Calculated properties

SOGGA gives Sc2GeSe in Fmmm (remark: doubtful: it includes the strain energy of another functional's geometry) a heat of formation of -1.27 eV/atom.

r²SCAN predicts that GaBiO4 in Cmmm has a heat of formation of -1.38 eV/atom.

HSE predicts that Hg₂BeSeTe₂ in #44 has a heat of formation of -0.34 eV/atom.

SCAN gives CuCr2S4 in Fd-3m (started as Fd-3m) (remark: doubtful: it includes the strain energy of another functional's geometry) a heat of formation of -0.95 eV/atom.

GGA-PBEsol predicts that ZrHf₂SiO₈ in #111 has a heat of formation of -3.43 eV/atom.

MACE-MPA-0 (machine-learned potential) predicts that Y2Co6Al3B in P-6m2 has a heat of formation of -0.36 eV/atom.

HSE predicts that Pd₂UGe₂ in #139 has a heat of formation of -0.82 eV/atom.

AM05 predicts that GaIn₆P₆Sb in #160 (remark: doubtful: it includes the strain energy of another functional's geometry) has a heat of formation of -0.16 eV/atom.

PET-MAD-S 1.6 (machine-learned potential) predicts that CdK₂GeSe₄ in #82 has a heat of formation of -0.95 eV/atom.

HSE gives Ni₂Ir₄Ti₂B in #139 a heat of formation of -0.70 eV/atom.

GGA-PBEsol predicts that SnMg₅STeSe₄ in #8 has a heat of formation of -1.04 eV/atom.

r²SCAN gives Ir₄Hf₃Si₄ in #71 a heat of formation of -1.03 eV/atom.

GGA-PBEsol predicts that Pt₆CoFe in #139 has a heat of formation of -0.12 eV/atom.

r2SCAN+D3(BJ) predicts that C₁₇H₁₀N₅O₈Se₄ in #2 has a heat of formation of -0.10 eV/atom.

PET-OMat-S (machine-learned potential) gives Pt₃CrTi₄ in #123 a heat of formation of -0.68 eV/atom.

MS-PBEl predicts that HgGeTe in P3m1 (remark: doubtful: it includes the strain energy of another functional's geometry) has a heat of formation of -0.02 eV/atom.

MS0 gives HfAg₃NaS₄ in #46 (remark: doubtful: it includes the strain energy of another functional's geometry) a heat of formation of -0.72 eV/atom.

r²SCAN gives GaBa₃O in #221 a heat of formation of -1.31 eV/atom.

RPA@r2SCAN gives AsS2 in P-3m1 a heat of formation of -0.05 eV/atom.

SevenNet-l3i5 (machine-learned potential) predicts that Nb2NiAl3 in P63/mmc has a heat of formation of -0.51 eV/atom.

r²SCAN predicts that GaCoSrO₆ in #163 has a heat of formation of -1.43 eV/atom.

r²SCAN predicts that YHfPt2 in P4/mmm has a heat of formation of -1.20 eV/atom.

r²SCAN predicts that La₃BaTe₄ in #65 has a heat of formation of -1.88 eV/atom.

Experiment gives AgSbTe2 (Fm-3m) a formation enthalpy of -0.115 eV/atom (298 K, EMF). PET-MAD-S 1.6 (machine-learned potential) gives AgSbTe2 in Cmmm a heat of formation of -0.03 eV/atom.

GGA-PBEsol gives Zn₂Mg₄S₃Te₃ in #156 a heat of formation of -0.92 eV/atom.

r²SCAN gives CdBa₅ in #12 a heat of formation of -0.10 eV/atom.

MACE-MPA-0 (machine-learned potential) predicts that CrWN2 in Cm has a heat of formation of -0.36 eV/atom.

GGA-PBEsol predicts that HfTiNi in Pnma has a heat of formation of -0.34 eV/atom.

PET-MAD-S 1.6 (machine-learned potential) gives LuB₂C₂ in #127 a heat of formation of -0.54 eV/atom.

r²SCAN predicts that AuPt₅P in #123 has a heat of formation of -0.19 eV/atom.

GGA-PBEsol gives NiLi₃O₂ in #136 a heat of formation of -1.34 eV/atom.

HSE predicts that TiNi2Al5 in I4/mmm has a heat of formation of -0.62 eV/atom.